Calculated properties

## germanium-antimony-tellurium glass (37 at.% Ge, 25 at.% Sb and 38 at.% Te)
r2SCAN with HSE06's shift results
remark: a learned potential made the glass
refractive index at 1550 nm: 5.026

## germanium-tellurium-selenium glass (5 at.% Ge, 55 at.% Te and 40 at.% Se)
r2SCAN with HSE06's shift results
remark: a learned potential made the glass
refractive index at 1550 nm: 4.133

## germanium-antimony-selenium-sulfur glass (13 at.% Ge, 8 at.% Sb, 59 at.% Se and 20 at.% S)
r2SCAN with HSE06's shift results
remark: a learned potential made the glass
refractive index at 1550 nm: 2.512

## amorphous Ge44As18Se38
r2SCAN with HSE06's shift results
remark: a learned potential made the glass
refractive index at 1550 nm: 3.823